* CoSeBr₂ in Immm: r²SCAN+rVV10 maximum local magnetic moment 0.64 μ_B, μ_0M_s 0.00 T, magnitude of the spin polarization at the Fermi level 0.0 %, ferromagnetic stabilization energy relative to the lowest competing magnetic order -4.7 meV per magnetic atom
* beta-bismuth trioxide: r²SCAN+rVV10 wavenumber of the lowest optical phonon at the Γ point 29 cm-1, highest zone-centre vibrational frequency including the LO shift 649 cm-1
* Bi₂Pd₂Sr in P2₁/m: r²SCAN+rVV10 ΔEf -0.64 eV/atom
* SnBiAgS₃ in Pmn2₁: r2SCAN mean atomic volume 27.5 Å³ per atom